Simulation summary

SiGe (F-43m) at 6.25% Pb occupancy of the Ge site (1.5×10²¹ Pb atoms per cm³) (ordered alloy supercell, periodic charge-neutral doping, pristine r2SCAN lattice constants, SOC not included) was studied in TASK on r2SCAN geometries (remark: not checked against measurements), where its ΔE<sub>V</sub> on doping (host-core aligned) equals 0.097 eV, its spectral weight P<sub>Km</sub>(k) of the valence band edge state equals 95 %, its percentage contribution of lead to the valence band maximum (VBM) equals 6.6 %, its doping-induced conduction band edge shift (aligned at the host cores) equals -0.012 eV, its fraction of spectral weight preserved at the conduction band edge equals 95 % and its Pb character at the bottom of the conduction band equals 5.1 %. Within r2SCAN+rVV10, the reaction Hf(MeCp)2Me(OMe) → C14H19HfO* + H* (by C-H scission; Hf(MeCp)2Me(OMe) = methoxo(methyl)bis(methylcyclopentadienyl)hafnium) at a full inhibitor layer of pyridine (bound by pyridine → C5H4N* + ½ H2; 4.7 per nm²), less one molecule per cell, on bare W(110) (1.48 nm² cell) (remark: not checked against measurements; a product has no bond to the surface, and might desorb; the reference layer relaxed to a lower form) is found to have a reaction energy to the adsorbed products, relative to the separated reactants of -0.04 eV.